orthorhombic WTiMo2S8 [Imm2] by r²SCAN+D3(BJ) -> density of states within about 0.4 eV of the Fermi level 0.252 states/eV per atom
rhombohedral Nb6Cu7 [R-3m] by optB88-vdW -> density of states within about 0.4 eV of the Fermi level 1.004 states/eV per atom
monoclinic Zr2VCo2Cu [P2_1/m] by DFT (PBEsol) -> density of states within about 0.4 eV of the Fermi level 1.094 states/eV per atom, energy relative to the C2/m order -11.42 meV/atom
cubic Mo4Cr3WMn4Ga4 [P-43m] by TM (remark: doubtful) -> density of states within about 0.4 eV of the Fermi level 0.669 states/eV per atom, spin polarisation near the Fermi level -61.79 %, largest spin moment on one atom 1.459 μB